DFT results

compound	space group	method	density [g/cm³]	decomposition energy (negative if stable) [meV per atom]	E$_{coh}$ [eV/atom]
Na$_{2}$OsF$_{7}$ (sodium osmium fluoride)	Fd$\bar{3}$m	r2SCAN+rVV10	4.81	21	4.17